{"formula": "RuTaCN", "sg": "R3m", "xc": "SevenNet-l3i5 (machine-learned potential)", "lowest zone-center optical phonon frequency (negative if imaginary) [cm-1]": 81.06}
{"formula": "Ti2NBr", "sg": "P-6m2", "case": "-2% biaxial strain in the (0001) plane", "xc": "PET-OMat-S (machine-learned potential)", "lowest zone-center optical phonon frequency (negative if imaginary) [cm-1]": 179.9}
{"formula": "CuPt-ordered In0.5Ga0.5As", "sg": "R3m", "xc": "GGA-PBEsol", "lowest zone-center optical phonon frequency (negative if imaginary) [cm-1]": 45.81}
{"formula": "InBaO2I", "sg": "Cmcm", "xc": "GGA-PBEsol", "lowest zone-center optical phonon frequency (negative if imaginary) [cm-1]": 50.19}
{"formula": "ordered GeTe0.75Se0.25", "sg": "Pm-3m", "xc": "SevenNet-0 (machine-learned potential)", "lowest zone-center optical phonon frequency (negative if imaginary) [cm-1]": -116.5}
{"formula": "ordered AlAs0.5Sb0.5", "sg": "P-4m2", "case": "+2% uniaxial strain along [110]", "xc": "PET-MAD-S 1.6 (machine-learned potential)", "lowest zone-center optical phonon frequency (negative if imaginary) [cm-1]": 82.62}
{"formula": "rock-salt VC", "sg": "Fm-3m", "case": "+2% biaxial strain in the (001) plane", "xc": "r²SCAN", "lowest zone-center optical phonon frequency (negative if imaginary) [cm-1]": 467.7}
{"formula": "CoRuMoNb", "sg": "Pmmm", "xc": "MACE-MPA-0 (machine-learned potential)", "lowest zone-center optical phonon frequency (negative if imaginary) [cm-1]": 48.18}
{"formula": "Sc2O3", "sg": "R3m", "xc": "GGA-PBEsol", "lowest zone-center optical phonon frequency (negative if imaginary) [cm-1]": 137.4}
{"formula": "CuAu-ordered Ga0.5Al0.5N", "case": "+2% biaxial strain in the (001) plane", "xc": "GGA-PBE", "lowest zone-center optical phonon frequency (negative if imaginary) [cm-1]": 254.9}
{"formula": "Al3As2Sb", "sg": "Cm", "xc": "PET-OMAD-S (machine-learned potential)", "lowest zone-center optical phonon frequency (negative if imaginary) [cm-1]": 47.00}
{"formula": "ZrSiO4", "sg": "Cmmm", "xc": "MACE-MPA-0 (machine-learned potential)", "lowest zone-center optical phonon frequency (negative if imaginary) [cm-1]": 143.0}